First-principles data

triclinic In$_2$Ga$_3$AlP$_6$ (space group #1), neutral In-site vacancy (VIn) (site 1 of 2), 24-atom cell, from the pure elements / DFT-PBE (remark: doubtful) / formation energy: 3.78 eV
tetragonal ordered Hf$_{0.5}$Ti$_{0.5}$N (space group #123), neutral N self-interstitial (N$_{i}$), 32-atom cell, from the pure elements / DFT-PBE (remark: doubtful: it includes the strain energy of another functional's geometry) / formation energy: 2.65 eV
galena (lead sulfide), neutral S antisite on the Pb site (SPb), 32-atom cell, S-rich / DFT-PBEsol / formation energy: 1.71 eV
NiGa$_2$S$_4$ (nickel gallium sulfide), neutral Ga-site vacancy (VGa) in a sheet, 28-atom cell, from the pure elements / DFT-PBE / formation energy: 2.66 eV
SnSiC2 (space group P63mc), neutral Si vacancy, 32-atom cell, from the pure elements / DFT-r2SCAN (remark: doubtful: it includes the strain energy of another functional's geometry) / formation energy: 6.17 eV
trigonal NbWMo$_2$S$_8$ (space group #156), neutral S-site vacancy (VS) (site 6 of 8), 36-atom cell, from the pure elements / DFT (LDA) (remark: doubtful: it includes the strain energy of another functional's geometry) / formation energy: 3.43 eV
monoclinic Zr$_3$Ge$_3$N$_8$ (space group #5), neutral Cu at an interstitial site (Cu$_{i}$), 28-atom cell, from the pure elements / PET-OMat-S (machine-learned potential) / formation energy: 1.95 eV
SnGeSSe (space group R3m), neutral Se-on-S antisite, 28-atom cell, from the pure elements / DFT-PBE (remark: doubtful: it includes the strain energy of another functional's geometry) / formation energy: 0.01 eV
MgZn3O4 (space group I-42m), neutral Mg-on-Zn antisite (site 1 of 2), 32-atom cell, from the pure elements / LAK (remark: doubtful: it includes the strain energy of another functional's geometry) / formation energy: -2.25 eV
tetragonal LaIrSi$_3$ (space group #107), neutral O at an interstitial site (O$_{i}$), 25-atom cell, from the pure elements / DFT-PBE (remark: doubtful: it includes the strain energy of another functional's geometry) / formation energy: -2.37 eV
monoclinic HfSn$_3$S$_8$ (space group #8), neutral S-site vacancy (VS) (site 8 of 8), 24-atom cell, from the pure elements / DFT-r2SCAN (remark: doubtful: it includes the strain energy of another functional's geometry) / formation energy: 1.85 eV
orthorhombic ordered Sn$_{0.5}$Ge$_{0.5}$O$_2$ (space group #30), neutral Ge-site vacancy (VGe), 24-atom cell, from the pure elements / DFT-r2SCAN / formation energy: 11.76 eV